Calculated properties

At the VASP (PBE+U) level, NiO/NiO/Pd(100) under 2% compressive strain shows a WF of 3.98 eV, an ordering energy (ΔE_ord) of 69.7 meV and a work of separation per unit area of 0.716 J/m².
At the PBE+U level, Ag(100)|NiO|NiO|NiO at +1.2% strain shows a WF of 3.64 eV, an ordering energy (ΔE_ord) of 68.8 meV, a film stress of 1.15 N/m and a work of separation per unit area of 0.496 J/m².